DFT results

formula & symmetry & functional & transport spin polarisation P$_t$ (negative for minority spin) [%] & RMS Fermi velocity v$_F$,rms [10⁵ m/s] & smallest principal plasma frequency [eV] & electron mean free path–resistivity product λρ_0 [10⁻¹⁶ Ω m²] & (ρλ)_min (best transport axis) [10⁻¹⁶ Ω m²] & resistivity scaling figure of merit ρ$_0$ × λ (worst axis) [10⁻¹⁶ Ω m²] \\
\hline
TiAuCd3 & P4/nmm & r2SCAN+rVV10 & 0.0 & 7.54 & 3.54 & 14.4 & 12.1 & 23.4 \\